Computed values

r2SCAN gives Si on Hf's site next to interstitial Cu in monoclinic HfO2 [P21/c] (charge +1, atom: Cu with 5 O at 1.93 to 2.21 Å, 1 Si at 2.34 Å and 1 Hf at 2.80 Å, part of the defect) a ground-state q_Bader(Cu) of 0.67 e.

r2SCAN gives Cu_i migration in Ni2Si [Pnma] (b is the shortest and c the longest lattice vector) a net atomic charge of Cu from Bader analysis, lowest-energy state of -0.07 e, a local magnetic moment on Cu in the most stable configuration of 0 μB, a relaxation volume in the lowest-energy state of 17.8 Å³, a minimum Cu-Ni distance in the ground state of 2.14 angstrom and a minimum Cu-Si distance in the ground state of 2.33 angstrom.